Mn on In's site in bixbyite In2O3 (Ia-3) (charge 0, spin 2, on the In site with 6 O at a mean 2.19 Å, about C2 symmetry, nucleus: In with 6 O at 2.10 to 2.23 Å, 3.87 Å from the atom with the most spin, mean of 2 alike) was studied in r2SCAN on HSE06 geometries (remark: the isotropic part lacks core polarization), where its isotropic ¹¹⁵In hyperfine coupling a equals 9.28 MHz and its axial ¹¹⁵In hyperfine coupling b (A∥ = a + 2b) equals 0.41 MHz.